Calculated properties

β-phase Si3N4(0001) at coverages of 6.0 NH2 nm⁻² and 6.0 NH nm⁻², reaction N-SiH3* + N → N-SiH2* + NH (hydrogen abstraction by a radical; following N-H* + SiH3(NiPr2) → N-SiH3* + HNiPr2; the grafted Si is bonded to one NH of the surface), cell area 1.50 nm² / HSE06-D3(BJ)//r2SCAN+rVV10 (remark: not checked against measurements) / E(TS) − E(adsorbed reactants) 0.41 eV / energy of the transition state with respect to the infinitely separated reactants 0.33 eV / back-reaction barrier from the surface-bound products 0.34 eV / overall energy barrier including desorption (largest rise from any state to a subsequent one) 0.41 eV
zinc blende GaAs (#216), Mo_Ga defect, BTE-RTA, T = 300 K, q = -1, n_def = 1e20 cm⁻³, carrier-phonon scattering not included / r2SCAN + T-matrix and Boltzmann transport (remark: this method missed its lab check on dopants that give free carriers; the defect's scattering is probably a little low; the change in the bonds probably reaches beyond the atoms calculated) / frequency below which phonons contribute 50% of κL 1.7 THz / phonon MFP at 50% thermal conductivity accumulation 200 nm
layered hexagonal (held flat) GaN with Sc on 16.7% of the cation sites, clamped to the wurtzite phase's (0001) plane at 0% biaxial strain, one quasi-random Ga40Sc8N48 cell / HSE06 on r2SCAN+rVV10 geometries (remark: not checked against measurements) / highest occupied level with respect to that of the wurtzite film, using the anions for alignment 0.60 eV / conduction-band minimum (CBM) position vs. that of the WZ film, with energies lined up at the anions 0.27 eV
hydroxylated (-111) face of monoclinic-phase HfO2 bearing 2.3 terminal and 2.3 bridging OH groups per square nanometer, C atom (bonded to O and W; one of 5 alike) of intact adsorbed W(CO)6, θ = 0.76 nm⁻² / r2SCAN+rVV10 (remark: a bond of the surface opens) / d(C–O) 1.17 angstrom / d(C–W) 1.99 angstrom / vertical distance above the highest heavy atom of the adsorbate-free surface 1.1 angstrom
peroxide defect formed by hole self-trapping (charge state +2) in a-Ga2O3 / DFT-HSE06 (remark: a learned potential made the glass; not checked against measurements, and a related check on crystals missed) / (+2/0) transition level standard deviation over sites at the upper edge of the valence band 0.21 eV / standard deviation among valence-band-edge sites of the +2/0 charge-state transition level referenced to the valence band maximum 0.14 eV
clean Pd(111), surface Pd atom (bonded to 9 Pd, and to Mo of the adsorbate; level with the adsorbate-free surface's top heavy atom) beside the adsorbed product of the step MoO2Cl2 → MoO2Cl* + Cl*, θ = 0.95 nm⁻² / PBEsol ΔSCF on r2SCAN+rVV10 geometries (remark: its lab check passed, but had no case like this; the product may have lower forms) / Pd 3d5/2 core-level binding energy relative to EF (calibrated against one experimental peak) 335.77 eV / Pd 3d5/2 CLS relative to the substrate component 0.68 eV
the reaction Mo(PF3)6(g) + 12 (CH3)3CNH2(g) → Mo(s) + 12 CH3C(CH2)CH3(g) + 6 N2(g) + 6 PH3(g) + 18 HF(g) / RPBE//rev-vdW-DF2 (remark: this method missed its lab check, putting depositions too far uphill) / reaction energy without zero-point or thermal corrections 21.79 eV / thermodynamic driving force as ΔG of reaction at 200 °C, each gas at 1 bar -3.32 eV / thermodynamic driving force as ΔG of reaction at 300 °C, each gas at 1 bar -7.78 eV / thermodynamic driving force as ΔG of reaction at 400 °C, each gas at 1 bar -12.26 eV
chlorine impurity at the (11-22)[1-100] symmetric tilt boundary in hexagonal close-packed ruthenium, substitutional at the most open Ru site, one solute per 0.95 nm² / DFT-r2SCAN (remark: this method missed its lab check) / segregation energy from substitutional solution in bulk ruthenium (negative when the solute is bound) -0.59 eV
amorphous InGaZnO4 generated with a cooling rate of 270 K/ps, O atom (bonded to 1 In and 3 Zn; 2.57 Å from the defect) at an O vacancy (charge 0; the missing O was bonded to 2 In and 1 Zn; nearest metals Zn at 1.7 Å, In at 1.9 Å, In at 2.4 Å, Zn at 2.9 Å and Zn at 3.1 Å) / DFT-r2SCAN (remark: such values missed their lab check; a learned potential made the glass) / nuclear quadrupole coupling constant C_Q of ¹⁷O -2.66 MHz / quadrupolar asymmetry 0.79
HfO2 in the polar orthorhombic Pca2_1 structure with Ce replacing 12.5% of the cations, the dopants filling adjacent (001) cation planes of the polar phase in turn, Hf28Ce4O64 supercell, zero stress / r2SCAN+rVV10 / effective coordination number of Ce 6.8 / average length of bonds to Ce 2.264 angstrom / effective coordination number of Hf 6.8 / average length of bonds to Hf 2.136 angstrom / effective coordination number of O 3.4 / average length of bonds to O 2.147 angstrom
diffusion of the Cu vacancy along the (101)[010] symmetric tilt grain boundary in θ-CuAl2 / RPBE (remark: not checked against measurements; a lower structure of the clean boundary exists) / Em along [010] 0.89 eV / Em along [-101] 0.89 eV / lowest activation energy for migration along the boundary minus that in the bulk 0.23 eV / migration barrier in the easiest direction minus the bulk's, plus the segregation energy 0.15 eV
amorphous SiO2 film surface with an areal OH density of 4.1/nm², reaction O-H* + Ru(EtCp)2 → O-Ru(EtCp)* + EtCpH (Ru(EtCp)2 = bis(ethylcyclopentadienyl)ruthenium) at a full inhibitor layer of (diethylamino)trimethylsilane (bound by SiMe3(NEt2) + H* → SiC3H9* + C4H11N; 2.8 per nm²), 1.45 nm² slab cell, gas phase at 10 Pa / transition-state theory on r2SCAN+rVV10 (remark: not checked against measurements; from a constrained structure, not a true saddle; one patch of a glass that a learned potential made; the slab has a lower form; with estimated vibrations) / lg(A/s⁻¹) for the forward reaction of the adsorbed reactant, T = 250 °C 11.1 / log10 k_fwd (k_fwd in s⁻¹, adsorbed reactant) at 250 °C -42.2